Calculated properties

compound, space group, method, (ρλ)_max (worst transport axis) [×10⁻¹⁶ Ω m²], transport spin polarization [%]
cobalt palladium platinum silicide (Co2PdPtSi2), "P4mm, no. 99", r2SCAN, 14.3, 7